Simulation summary

1. NiPS in No. 31: r2SCAN states at the Fermi level per eV per atom of its element (Ni 3d) 0.74, states at the Fermi level per eV per atom of its element (P 3p) 0.32, states at the Fermi level per eV per atom of its element (S 3p) 0.23
2. ScCo₃GeC in No. 191: HSE06 calculated band gap 0.0 eV
3. Ba2CaAl2As4 in C2/m: HSE06 calculated least direct gap 0.89 eV, calculated band gap with spin-orbit coupling 0.84 eV
4. YTiO₃ in No. 9: r2SCAN+U distance to the next valence band of its spin 0.42 eV